{"formula": "Cu2RbS4V", "sg": "Ama2", "case": "[100]–[010] shear strain: +6.75%", "xc": "MACE-MPA-0 (machine-learned potential)", "remark": "without LO-TO splitting", "top zone-centre optical mode [cm-1]": 440}
{"formula": "BeCd2O3", "sg": "Imm2", "case": "-2.4% (001) biaxial strain", "xc": "DFT-r2SCAN", "remark": "without LO-TO splitting", "top zone-centre optical mode [cm-1]": 770}
{"formula": "CH5NO2", "sg": "Pc", "xc": "BEEF-vdW", "remark": "without LO-TO splitting", "top zone-centre optical mode [cm-1]": 3213}
{"formula": "AlCl6Y", "sg": "C2", "xc": "MACE-MPA-0+D3(BJ) (machine-learned potential)", "remark": "without LO-TO splitting", "top zone-centre optical mode [cm-1]": 350}
{"formula": "RhTeS2", "sg": "C2/m", "xc": "PET-OMat-S (machine-learned potential)", "remark": "without LO-TO splitting", "top zone-centre optical mode [cm-1]": 341}
{"formula": "vanadium(IV) telluride (VTe2)", "sg": "P-3m1", "case": "[1-100]–[0001] shear strain: +3.6%", "xc": "r2SCAN+D3(BJ)", "remark": "doubtful: the cells may be in different spin or electronic states, so their differences needn't come from the stated change; without LO-TO splitting", "top zone-centre optical mode [cm-1]": 266}
{"formula": "WRu2Ni", "sg": "P4/mmm", "case": "on the lattice of NbRu2Ni", "xc": "MACE-MPA-0 (machine-learned potential)", "remark": "without LO-TO splitting", "top zone-centre optical mode [cm-1]": 182}
{"formula": "Fe2Ga2S5", "sg": "P-3m1", "xc": "r2SCAN+rVV10", "remark": "not the ground state; without LO-TO splitting", "top zone-centre optical mode [cm-1]": 438}
{"formula": "BaO6SnTe", "sg": "P-6c2", "xc": "DFT-PBEsol", "remark": "without LO-TO splitting", "top zone-centre optical mode [cm-1]": 668}
{"formula": "B4TiY", "sg": "P6/mmm", "xc": "PET-OMat-S (machine-learned potential)", "remark": "without LO-TO splitting", "top zone-centre optical mode [cm-1]": 782}
{"formula": "BaAlZn2Ga2", "sg": "P-3m1", "xc": "DFT-HSE06", "remark": "without LO-TO splitting", "top zone-centre optical mode [cm-1]": 188}
{"formula": "AlB4N3P2", "sg": "Cm", "xc": "DFT-PBEsol", "remark": "without LO-TO splitting", "top zone-centre optical mode [cm-1]": 1111}
{"formula": "B2NSb", "sg": "R3m", "xc": "DFT-PBEsol", "remark": "without LO-TO splitting", "top zone-centre optical mode [cm-1]": 1085}
{"formula": "BaISe", "sg": "Immm", "case": "same cell size and shape as BaTeI", "xc": "DFT-r2SCAN", "remark": "without LO-TO splitting", "top zone-centre optical mode [cm-1]": 279}
{"formula": "BiBrZn", "sg": "Cmcm", "case": "same cell size and shape as ZnBiI", "xc": "rVV10", "remark": "without LO-TO splitting", "top zone-centre optical mode [cm-1]": 166}
{"formula": "Ba4SbTe2Cl", "sg": "I4/mmm", "xc": "PET-MAD-S 1.6 (machine-learned potential)", "remark": "without LO-TO splitting", "top zone-centre optical mode [cm-1]": 120}